[harmonic transition-state theory on RPBE//rev-vdW-DF2] reaction Ru(acac)3* + H* → Ru(acac)2* + Hacac* on Ru/Si-terminated CsCl-type RuSi(110), Hacac: acetylacetone (enol), acac: acetylacetonate (remark: the path may rise further; only an estimate, as no saddle converged): log10 of the forward rate constant in s⁻¹ (200 °C, per site at unit coverages) = 6.4, log10 of the forward rate constant in s⁻¹ (300 °C, per site at unit coverages) = 7.7, log10 of the forward rate constant in s⁻¹ (400 °C, per site at unit coverages) = 8.5, log10 of the backward rate constant in s⁻¹ (300 °C, per site at unit coverages) = 0.2
[harmonic transition-state theory on RPBE//rev-vdW-DF2] surface reaction NH3(ads) → NH2(ads) + H(ads) on Cp-covered Rh(111) (1.3 Cp nm⁻²), lateral cell area: 1.57 nm²: log10 of the forward rate constant in s⁻¹ (200 °C) = 0.0, log10 of the forward rate constant in s⁻¹ (300 °C) = 2.2, log10 of the forward rate constant in s⁻¹ (400 °C) = 3.8, log10 of the backward rate constant in s⁻¹ (300 °C, per site at unit coverages) = 4.3, log10 of the reaction probability per collision from the gas (300 °C, if the layer doesn't block it) = -10.1
[harmonic transition-state theory on r2SCAN+rVV10//rev-vdW-DF2] step with initial state CH* and final state C* + H* on Ru (10-11) (remark: the same calculation in rev-vdW-DF2 missed its lab check on barriers): log10 of the forward rate constant in s⁻¹ (200 °C) = 5.3, log10 of the forward rate constant in s⁻¹ (300 °C) = 6.8, log10 of the forward rate constant in s⁻¹ (400 °C) = 7.8, log10 of the backward rate constant in s⁻¹ (300 °C, per site at unit coverages) = 4.0
[harmonic transition-state theory on r2SCAN+rVV10//rev-vdW-DF2] bond scission of adsorbed CH2N that gives HCN* and H* on iridium (111) (remark: the same calculation in rev-vdW-DF2 missed its lab check on barriers; the saddle is mainly another motion than the bond's breaking): log10 of the forward rate constant in s⁻¹ (200 °C) = 2.8, log10 of the forward rate constant in s⁻¹ (300 °C) = 4.6, log10 of the forward rate constant in s⁻¹ (400 °C) = 5.8, log10 of the backward rate constant in s⁻¹ (300 °C, per site at unit coverages) = 5.0
[harmonic transition-state theory on optB88-vdW//rev-vdW-DF2] reaction AlH2(Cp)* → AlH(Cp)* + H* on Al/Co-terminated CoAl(110) (remark: the same calculation in rev-vdW-DF2 missed its lab check on barriers): log10 of the forward rate constant in s⁻¹ (200 °C) = 12.8, log10 of the forward rate constant in s⁻¹ (300 °C) = 12.8, log10 of the forward rate constant in s⁻¹ (400 °C) = 12.9, log10 of the backward rate constant in s⁻¹ (300 °C, per site at unit coverages) = 12.6, log10 of the reaction probability per collision from the gas (300 °C) = 0.0
[harmonic transition-state theory on RPBE//rev-vdW-DF2] bond-breaking step that turns adsorbed CHCHCHC into adsorbed CCHCHC plus hydrogen adatom on Al/Ni-terminated NiAl(110): log10 of the forward rate constant in s⁻¹ (200 °C) = 6.1, log10 of the forward rate constant in s⁻¹ (300 °C) = 7.4, log10 of the forward rate constant in s⁻¹ (400 °C) = 8.3, log10 of the backward rate constant in s⁻¹ (300 °C, per site at unit coverages) = 8.7
[harmonic transition-state theory on RPBE//rev-vdW-DF2] reaction Mo((CH3)3CN)2(N(CH3)2)2* → Mo(CH3C(CH2)(CH3)N)((CH3)3CN)(N(CH3)2)2* + H* on Mo(110) precovered with 24.0 B per nm², lateral cell area: 1.75 nm² (remark: the search may have missed a lower arrangement of the layer; may be too fast, as any rise to the separated fragments isn't counted): log10 of the forward rate constant in s⁻¹ (200 °C) = -2.3, log10 of the forward rate constant in s⁻¹ (300 °C) = 0.2, log10 of the forward rate constant in s⁻¹ (400 °C) = 2.0, log10 of the reaction probability per collision from the gas (300 °C) = -15.7
[harmonic transition-state theory on r2SCAN+rVV10//rev-vdW-DF2] the reaction SiCl2N(C(CH3)(NCH(CH3)2))(CH(CH3)2)* → iPr-amd* + SiCl2* on Si-terminated CoSi2(111), iPr-amd: N,N'-diisopropylacetamidinate (remark: the same calculation in rev-vdW-DF2 missed its lab check on barriers): log10 of the forward rate constant in s⁻¹ (200 °C) = 2.8, log10 of the forward rate constant in s⁻¹ (300 °C) = 4.5, log10 of the forward rate constant in s⁻¹ (400 °C) = 5.7, log10 of the backward rate constant in s⁻¹ (300 °C, per site at unit coverages) = 2.2
[harmonic transition-state theory on RPBE//rev-vdW-DF2] surface step Nb(CH3)3Cl2* + SiH3* → Nb(CH3)3Cl* + SiH3Cl* on the silicon-terminated (10-12) face of NbSi2 (remark: the barrier may be too low, as DFT didn't follow the whole path): log10 of the forward rate constant in s⁻¹ (200 °C, per site at unit coverages) = 5.4, log10 of the forward rate constant in s⁻¹ (300 °C, per site at unit coverages) = 6.9, log10 of the forward rate constant in s⁻¹ (400 °C, per site at unit coverages) = 8.0, log10 of the backward rate constant in s⁻¹ (300 °C, per site at unit coverages) = 1.7
[harmonic transition-state theory on RPBE//rev-vdW-DF2] bond scission of adsorbed AlHI that gives AlH* and I* on copper (111) (remark: an adsorbate has partly split): log10 of the forward rate constant in s⁻¹ (200 °C) = 12.0, log10 of the forward rate constant in s⁻¹ (300 °C) = 12.1, log10 of the forward rate constant in s⁻¹ (400 °C) = 12.1
[harmonic transition-state theory on optB88-vdW//rev-vdW-DF2] the reaction Al(N(CH3)2)3Cl* → Al(N(CH3)2)2Cl* + N(CH3)2* on Al/Rh-terminated RhAl(110) (remark: the same calculation in rev-vdW-DF2 missed its lab check on barriers; the barrier may be too low, as DFT didn't follow the whole path): log10 of the forward rate constant in s⁻¹ (200 °C) = 4.9, log10 of the forward rate constant in s⁻¹ (300 °C) = 6.3, log10 of the forward rate constant in s⁻¹ (400 °C) = 7.2, log10 of the backward rate constant in s⁻¹ (300 °C, per site at unit coverages) = 1.4
[harmonic transition-state theory on r2SCAN+rVV10//rev-vdW-DF2] *W(CH3)F5 + *H → *WF5 + *CH4 on W(110) (remark: the same calculation in rev-vdW-DF2 missed its lab check on barriers; only an estimate, as no saddle converged): log10 of the forward rate constant in s⁻¹ (200 °C, per site at unit coverages) = 12.6, log10 of the forward rate constant in s⁻¹ (300 °C, per site at unit coverages) = 12.8, log10 of the forward rate constant in s⁻¹ (400 °C, per site at unit coverages) = 13.0, log10 of the backward rate constant in s⁻¹ (300 °C, per site at unit coverages) = 5.3
[harmonic transition-state theory on optB88-vdW//rev-vdW-DF2] dissociation of MoF3* into MoF2* and F* on Si-terminated hexagonal MoSi2(10-11) (remark: the same calculation in rev-vdW-DF2 missed its lab check on barriers; the surface itself rearranges; a bond is so stretched that an adsorbate may be little more than its pieces; the saddle has no imaginary mode on a rigid slab; the barrier may be too low, as DFT didn't follow the whole path; the barrier may be far too high, as the path may not begin at the reactant's lowest pose; the path may not begin at the reactant's pose): log10 of the forward rate constant in s⁻¹ (200 °C) = 3.6, log10 of the forward rate constant in s⁻¹ (300 °C) = 5.1, log10 of the forward rate constant in s⁻¹ (400 °C) = 6.3
[harmonic transition-state theory on r2SCAN+rVV10//rev-vdW-DF2] surface decomposition of CH3CCHC(CH3)O* to CH3CCHCCH3* + O* on the Al termination of RuAl(100) (remark: the same calculation in rev-vdW-DF2 missed its lab check on barriers): log10 of the forward rate constant in s⁻¹ (200 °C) = 7.6, log10 of the forward rate constant in s⁻¹ (300 °C) = 8.6, log10 of the forward rate constant in s⁻¹ (400 °C) = 9.3, log10 of the backward rate constant in s⁻¹ (300 °C, per site at unit coverages) = 4.7
[harmonic transition-state theory on optB88-vdW//rev-vdW-DF2] the reaction SiH3CH2CHCH2* → CH2CHCH2* + SiH3* on Ni/Si-terminated NiSi(111) (remark: the same calculation in rev-vdW-DF2 missed its lab check on barriers; a much lower path may exist): log10 of the forward rate constant in s⁻¹ (200 °C) = -2.9, log10 of the forward rate constant in s⁻¹ (300 °C) = 0.0, log10 of the forward rate constant in s⁻¹ (400 °C) = 2.0, log10 of the backward rate constant in s⁻¹ (300 °C, per site at unit coverages) = -8.6, log10 of the reaction probability per collision from the gas (300 °C) = -3.6
[harmonic transition-state theory on r2SCAN+rVV10//rev-vdW-DF2] surface reaction Ta(NH2)I3(a) → Ta(NH2)I2(a) + I(a) on the N termination of ε-TaN(10-11) (remark: the same calculation in rev-vdW-DF2 missed its lab check on barriers; further bonds break past the saddle): log10 of the forward rate constant in s⁻¹ (200 °C) = 12.0, log10 of the forward rate constant in s⁻¹ (300 °C) = 12.0, log10 of the forward rate constant in s⁻¹ (400 °C) = 12.0, log10 of the backward rate constant in s⁻¹ (300 °C, per site at unit coverages) = 7.1